Calculated properties

B1 N1 [P63/mmc], layered hexagonal structure, (0001)[1-100] shear, other stresses relaxed
functional: r2SCAN+rVV10
smallest boron–nitrogen separation at maximum stress between atoms that were neighbours at zero strain: 1.44 angstrom
d_max(B–N) at peak stress over pairs that are neighbors at zero strain: 1.44 angstrom